GaAlSb2 in P-4m2 (window: 150 450) was studied in HSE06 (remark: with a line 66% as strong at 314 cm⁻¹), where its position of the strongest Raman peak between 150 and 450 cm⁻¹ (HSE06) equals 210 cm-1.
Within HSE06+D3, AsN9 in P21/c (remark: with a line 86% as strong at 156 cm⁻¹) is found to have a position of the strongest Raman peak between 150 and 450 cm⁻¹ (HSE06) of 423 cm-1.